Calculated properties

At the r2SCAN level, Rh3 Ru1 Zr4 (P4/mmm, No. 123) shows a Drude plasma energy ħΩ_p of 5.63 eV, an RMS Fermi velocity of 5.11 ×10⁵ m/s, an interconnect figure of merit ρλ of 8.33 ×10⁻¹⁶ Ω m², a ħω_p,min of 5.57 eV, an ω_p,max of 5.73 eV and a ρλ along the most favorable axis of 8.29 ×10⁻¹⁶ Ω m².
At the r2SCAN level, SrCrRuP2 (I-4m2) shows a Drude plasma energy ħΩ_p of 3.47 eV, an RMS Fermi velocity of 5.18 ×10⁵ m/s, an interconnect figure of merit ρλ of 21.6 ×10⁻¹⁶ Ω m², a ħω_p,min of 1.34 eV, an ω_p,max of 4.14 eV and a ρλ along the most favorable axis of 15.2 ×10⁻¹⁶ Ω m².
According to r2SCAN, Ca1 Cu2 Ge2 Y1 (P-3m1, No. 164) has a Drude plasma energy ħΩ_p of 3.61 eV, an RMS Fermi velocity of 5.46 ×10⁵ m/s, an interconnect figure of merit ρλ of 22.6 ×10⁻¹⁶ Ω m², a ħω_p,min of 1.47 eV, an ω_p,max of 4.29 eV and a ρλ along the most favorable axis of 16.3 ×10⁻¹⁶ Ω m².
At the r²SCAN+rVV10 level, Ag3 Cl8 Mg1 (C2/m, No. 12) shows a Drude plasma energy ħΩ_p of 0.62 eV, an RMS Fermi velocity of 0.89 ×10⁵ m/s, an interconnect figure of merit ρλ of 128 ×10⁻¹⁶ Ω m², a ħω_p,min of 0.13 eV, an ω_p,max of 1.03 eV and a ρλ along the most favorable axis of 50.0 ×10⁻¹⁶ Ω m².